Compound, Space group, System, Method, Remark, Maximum zone-center phonon frequency (no LO-TO splitting) [cm-1]
Ta₂TiCo₉, P3̄m1, biaxially strained by -1.5% in the (0001) plane, EAM (force field), without LO-TO splitting, 363
α-FeSi₂, -, biaxially strained by -2.4% in the (001) plane, r2SCAN, without LO-TO splitting, 560
Y₃Mg₂Al, P4/mmm, -, PBEsol, without LO-TO splitting, 234
Cu₂HgSiSe₂Te₂, Fmm2, -, PBEsol, without LO-TO splitting, 372
MgZn₅Te₆, P3m1, biaxially strained by +1.6% in the (101̄0) plane, r2SCAN, without LO-TO splitting, 279
ZrTiAl6, P-6m2, -, PBEsol, without LO-TO splitting, 360
Na₂S₃, Fdd2, -, PET-OMat-S (machine-learned potential), without LO-TO splitting, 460
GaAl3P2As2, R3m, on the lattice of GaAl3P2Sb2, SevenNet-0 (machine-learned potential), without LO-TO splitting, 350